| formula | system | theory | remark | energy of reaction for ligand uptake [eV] |
|---|---|---|---|---|
| fluorinated β-Ga2O3 (010) surface with an F coverage of 11.6 nm⁻² | reaction Ga* + F* + H(Me2amd)(g) → Ga(Me2amd)* + HF(g) (Me2amd = N,N'-dimethylacetamidinate) at a top Ga atom (originally bonded to 3 F and 2 O), lateral cell area of 1.37 nm² | ωB97M-V//r2SCAN+rVV10 | not checked against measurements; the surface is metastable, as it has a lower form | -1.43 |
| α-AlF3(01-12), five-coordinated site | reaction Al* + N2H4(g) → Al(N2H4)* at a top Al atom (originally bonded to 5 F), lateral cell area of 1.92 nm² | HSE06-D3(BJ)//r2SCAN+rVV10 | not checked against measurements | -2.43 |
| amorphous Al2O3 with 7.2 F per nm² | reaction Al* + F* + C2H6(g) → Al(C2H5)* + HF(g) at a top Al atom (originally bonded to 2 O and 2 F), 1.11 nm² cell | HSE06-D3(BJ)//r2SCAN+rVV10 | not checked against measurements; one patch of a glass that a learned potential made; the surface is metastable, as it has a lower form | 1.79 |
| am-HfO2 with 6.7 F per nm² of surface | reaction Hf(CH3)3* + F* + CH4(g) → Hf(CH3)4* + HF(g) at a top Hf atom (originally bonded to 5 F and 1 O), lateral cell area of 1.19 nm² | rev-vdW-DF2//r2SCAN+rVV10 | not checked against measurements; a state may be metastable; one patch of a glass that a learned potential made; the surface is metastable, as it has a lower form | 3.27 |
| surface-fluorinated wurtzite ZnO(10-10), θ(F) = 11.9 nm⁻² | reaction Zn* + F* + Ga(NMe2)3(g) → Zn(NMe2)* + GaF(NMe2)2(g) at a top Zn atom (originally bonded to 4 F and 1 O), lateral cell area of 1.34 nm² | HSE06-D3(BJ)//r2SCAN+rVV10 | not checked against measurements; the surface is metastable, as it has a lower form | -0.63 |
| amorphous form of ZrF4 | reaction Zr* + F* + Hhfac(g) → Zr(hfac)* + HF(g) at a top Zr atom (originally bonded to 6 F), lateral cell area of 1.39 nm² | RPBE//r2SCAN+rVV10 | not checked against measurements; one site of one small amorphous model | 0.64 |
| (01-12) InF3 | reaction In(NMe2)2* + F* + Ga(NMe2)3(g) → In(NMe2)3* + GaF(NMe2)2(g) at a top In atom (originally bonded to 6 F), lateral cell area of 1.17 nm² | r2SCAN+rVV10 | not checked against measurements; a state may be metastable | 0.24 |
| HfF4(100) | reaction Hf* + F* + Zn(C2H5)2(g) → Hf(C2H5)* + ZnF(C2H5)(g) at a top Hf atom (originally bonded to 6 F), 1.52 nm² cell | rev-vdW-DF2//r2SCAN+rVV10 | not checked against measurements | 0.95 |
| (111)-oriented bixbyite In2O3 with a clean surface | reaction In(CH3COO)* + CH3COOH(g) → In(CH3COO)2* + H* (on O) at a top In atom (originally bonded to 5 O), lateral cell area of 1.78 nm² | r2SCAN+rVV10 | not checked against measurements; a state may be metastable | -1.10 |
| fluorinated bixbyite Y2O3(111), F areal density 3.1 × 10¹⁴ cm⁻² | reaction Y(acac)* + F* + Hacac(g) → Y(acac)2* + HF(g) at a top Y atom (originally bonded to 3 O and 3 F), lateral cell area of 1.94 nm² | rev-vdW-DF2//r2SCAN+rVV10 | not checked against measurements; a state may be metastable | 0.31 |
| F-terminated m-HfO2(-111) (18.3 F nm⁻²) | reaction Hf(hfac)2* + F* + Hhfac(g) → Hf(hfac)3* + HF(g) at a top Hf atom (originally bonded to already come out onto the surface, 6.3 Å from its site, and has 6 F), for a reconstructed variant of the surface, lateral cell area 1.31 nm² | ωB97M-V//r2SCAN+rVV10 | not checked against measurements; crowded by its periodic images; the surface has many rebuilt forms, and lower ones may exist; the surface is metastable, as it has a lower form | 0.28 |
| (0001) LaF3 | reaction La* + F* + Si(CH3)3(OCH3)(g) → La(OCH3)* + SiF(CH3)3(g) at a top La atom (originally bonded to 9 F), lateral cell area of 1.33 nm² | rev-vdW-DF2//r2SCAN+rVV10 | not checked against measurements | 0.00 |
| HfF4(100) | reaction Hf(CH3)3* + F* + Al(CH3)3(g) → Hf(CH3)4* + AlF(CH3)2(g) at a top Hf atom (originally bonded to 6 F), 1.52 nm² cell | rev-vdW-DF2//r2SCAN+rVV10 | not checked against measurements | 0.84 |
| fluorinated anatase TiO2(101) (10.3 F nm⁻²) | reaction TiCl3* + F* + SiCl4(g) → TiCl4* + SiFCl3(g) at a top Ti atom (originally bonded to 4 O and 2 F), lateral cell area of 1.16 nm² | RPBE//r2SCAN+rVV10 | not checked against measurements; a state may be metastable | -0.06 |
| NiCl2(10-14) with one added NiCl2 unit | reaction Ni* + CO(g) → Ni(CO)* at the added Ni atom (originally bonded to 4 Cl), 1.44 nm² cell | rev-vdW-DF2//r2SCAN+rVV10 | not checked against measurements; another spin state is close in energy; its electronic state is in doubt | -1.22 |
| (10-14) CoCl2 | reaction Co* + Cl* + CH4(g) → Co(CH3)* + HCl(g) at a top Co atom (originally bonded to 5 Cl), lateral cell area of 1.49 nm² | RPBE//r2SCAN+rVV10 | not checked against measurements; another spin state is close in energy | 2.30 |